(110) Hf2Au3 surface (space group I4/mmm, tetragonal), slab thickness = 9.8 Å by r2SCAN meta-GGA -> mean distance to the nearest neighbour 2.786 Å, distance between the film's outermost nuclei 7.759 Å, shortest distance between two atoms 2.742 Å
CoPd3Ni3 (space group R3m), (11-20) surface, 6.5 Å film by MACE-MPA-0 (machine-learned potential) -> surface energy 1.8 J/m²
(100) Ag8Al surface (space group I4/mmm, tetragonal), slab thickness = 8.5 Å by r2SCAN meta-GGA -> density of states within about 0.2 eV of the Fermi level 0.305 states/eV per atom
(010) VInF3 surface (space group C2/m, monoclinic), slab thickness = 8.0 Å by vdW-DF -> work function 3.7 eV
(010) SrAuBiSe3 surface (space group P21/m, monoclinic), slab thickness = 12.2 Å by HSE06 hybrid DFT -> calculated smallest direct gap 1.837 eV
RbAg3CdC6N6 (space group P312, trigonal), point defect v(C)⁰, 34-atom supercell, elemental reference states by DFT (PBEsol) -> formation energy 3.4 eV
Ir2Co3Ag (space group P3m1, trigonal) by r2SCAN meta-GGA -> density of states within about 0.2 eV of the Fermi level 0.648 states/eV per atom, spin polarisation near the Fermi level -38.68 %, largest spin moment on one atom 2.085 μB
TaCoCuAl (space group F-43m, cubic) by r2SCAN+rVV10 -> volume 13 Å³ per atom
(010) Pd5Au2Zn2 surface (space group C2/m, monoclinic), slab thickness = 6.0 Å by r2SCAN meta-GGA -> surface energy 1.5 J/m²
Ti6Ir7Al16 (space group Fm-3m, cubic) by DFT-LDA (remark: doubtful) -> density of states within about 0.4 eV of the Fermi level 0.535 states/eV per atom
(001) NdSF surface (space group P4/nmm, tetragonal), slab thickness = 6.8 Å by DFT (PBEsol) -> largest spin moment on one atom 3.000 μB
KIrS2 (space group R-3m), neutral Ir vacancy, 28-atom cell, from the pure elements by r2SCAN meta-GGA -> formation energy 3.0 eV
Mg4YAu5 (space group P4/mmm), Al substituting for Mg (next to 8 Au and 6 Mg), 1 in 16 by SOGGA (remark: doubtful: it includes the strain energy of another functional's geometry) -> substitution energy 0.2 eV
(100) La4SnSe3 surface (space group I4/mmm, tetragonal), slab thickness = 15.4 Å by DFT (PBEsol) -> density of states within about 0.2 eV of the Fermi level 0.481 states/eV per atom
Nb4VMn5 (space group P4/mmm) by HISS -> density of states within about 0.2 eV of the Fermi level 0.211 states/eV per atom
V6CrOsRu4 (space group Immm, orthorhombic) by PET-OMat-S (machine-learned potential) -> transverse speed of sound in a polycrystal 3.193 km/s, elastic Debye temperature 448.3 K
Zr2AsN (space group P4/mmm), (110) surface, 10.1 Å film by r2SCAN meta-GGA -> mean distance to the nearest neighbour 2.296 Å, distance between the film's outermost nuclei 9.295 Å, shortest distance between two atoms 1.991 Å
Mg2Fe3P (space group R-3m, rhombohedral), point defect v(P)⁰, simulation box of 24 atoms by r2SCAN meta-GGA (remark: not the ground state) -> mean outward shift of the defect site's first shell of neighbours -0.085 Å, largest shift of a host atom 0.093 Å
Rh6B2Sn3Bi2 (space group P-62m, hexagonal), point defect v(Bi)⁰, 26-atom supercell, elemental reference states by r2SCAN+SOC -> formation energy 1.6 eV
CoPdCuSn (space group P3m1, trigonal) by r2SCAN meta-GGA -> lattice constant a 3.906 Å, lattice constant c 4.887 Å, density 8.939 g/cm³, mean distance to the nearest neighbour 2.447 Å, shortest distance between two atoms 2.390 Å
V3CoNi2Si3 (space group P3m1) by r2SCAN meta-GGA -> lattice constant a 3.722 Å, lattice constant c 10.04 Å
(100) Sr3Cr2O8 surface (space group C2, monoclinic), slab thickness = 8.6 Å by DFT (PBEsol) -> work function 3.4 eV
GeP, point defect As(P) in a sheet, site fraction 1/18 by DFT-LDA -> electron affinity 4.7 eV
LaCoAs2 (space group P4/nmm) by r2SCAN meta-GGA -> density of states within about 0.4 eV of the Fermi level 0.580 states/eV per atom, spin polarisation near the Fermi level 6.06 %, largest spin moment on one atom 0.818 μB